Calculated properties

Compound & Space group & Theory & Remark & ΔEf [eV per atom] \\
\hline
MoS4W & #38 & rev-vdW-DF2 & - & -1.00 \\
Co4Ge6Ta & #121 & r2SCAN meta-GGA & - & -0.03 \\
Fe4Se5 & Cmcm & r2SCAN meta-GGA & not the ground state; doubtful: it relaxed to a cell whose proportions differ from the given one's by over 8% & -0.15 \\
Eu3Mg4Y & #123 & DFT (PBEsol) & - & -0.10 \\
Cr3W6Ta2 & C2/m & HSE06 hybrid DFT & - & 0.34 \\
SrTaO2 & C2/m & OFR2 & - & -1.89 \\
GeO4V & #59 & DFT (PBEsol) & - & -2.05 \\
lithium aluminum disulfide & #122 & DFT-LDA & doubtful: it includes the strain energy of another functional's geometry & -1.38 \\